Computed values

We ran r2SCAN ΔSCF on r2SCAN+rVV10 geometries on a Si atom (bonded to 2 H and 2 Cl, and to 2 N of the surface) of intact adsorbed SiH2Cl2 on β-Si₃N₄(101̄0) surface with 4.5 NH₂ and 4.5 NH groups per nm² (θ = 0.76 nm⁻²) (remark: its lab check passed, but had no case like this) and found that its binding energy E_b of the silicon 2p3/2 level with respect to the vacuum level of the surface without adsorbates (calibrated to one measured line) is 105.38 eV, its XPS chemical shift of Si 2p3/2 from the substrate component is -0.18 eV, its initial-state Si 2p3/2 chemical shift referenced to the substrate signal is -0.11 eV and its ΔBE_final(Si 2p3/2) vs. substrate peak is -0.07 eV. We ran r2SCAN ΔSCF on r2SCAN+rVV10 geometries on a surface Si atom (bonded to 4 O, and to C of the adsorbate; 1.4 Å below the adsorbate-free surface's top heavy atom) beside intact adsorbed (benzene)(1,3-cyclohexadiene)ruthenium on amorphous SiO₂ after drying, with 1.4 free OH/nm² and exposed, strained Si centers (θ = 0.69 nm⁻²) (remark: its lab check passed, but had no case like this; one small patch, and a learned potential made the glass; the surface is metastable, as it has a lower form) and found that its binding energy E_b of the silicon 2p3/2 level with respect to the vacuum level of the surface without adsorbates (calibrated to one measured line) is 108.26 eV, its XPS chemical shift of Si 2p3/2 from the substrate component is -0.55 eV, its initial-state Si 2p3/2 chemical shift referenced to the substrate signal is 0.06 eV and its ΔBE_final(Si 2p3/2) vs. substrate peak is -0.61 eV. We ran PBEsol ΔSCF on r2SCAN+rVV10 geometries on a surface Si atom (bonded to 3 Si, and to Si of the adsorbate; 1.1 Å below the adsorbate-free surface's top heavy atom) beside reacted SiH2Cl2 (split into ClH2Si (on Si) and Cl (on Si)) on clean silicon (111) surface with its 2×2 adatom–rest-atom reconstruction (θ = 0.65 nm⁻²) (remark: its lab check passed, but had no case like this; the real surface's full reconstruction is left out; other products may be lower) and found that its binding energy E_b of the silicon 2p3/2 level with respect to the vacuum level of the surface without adsorbates (calibrated to one measured line) is 104.27 eV and its XPS chemical shift of Si 2p3/2 from the substrate component is 0.04 eV. We ran r2SCAN ΔSCF on r2SCAN+rVV10 geometries on a surface Si atom (bonded to O, Si and Ge, and to F of the adsorbate; 1.5 Å below the adsorbate-free surface's top heavy atom) beside reacted XeF2 (split into Xe (with no bond to the surface), F (on Ge) and F (on Si)) on (OH + H)/Si₀.₅Ge₀.₅(100) (Si–OH and Ge–H on each dimer, alternate sides of the row) (θ = 0.82 nm⁻²) (remark: its lab check passed, but had no case like this; one random arrangement of the alloy; other products may be lower) and found that its binding energy E_b of the silicon 2p3/2 level with respect to the vacuum level of the surface without adsorbates (calibrated to one measured line) is 105.53 eV, its XPS chemical shift of Si 2p3/2 from the substrate component is 1.90 eV, its initial-state Si 2p3/2 chemical shift referenced to the substrate signal is 1.04 eV and its ΔBE_final(Si 2p3/2) vs. substrate peak is 0.86 eV.